Computed values

formula; space group; case; functional; Os isomer shift relative to a ¹⁸⁹Ir source [mm/s]; Mössbauer quadrupole coupling of osmium [mm/s]; V_zz(Os) [×10²¹ V/m²]; EFG asymmetry parameter η at the Os site
K₂OsO₆H₄; I4/mmm; 189Os Mössbauer spectrum; r²SCAN; -0.01; -18.06; -25.4; 0.00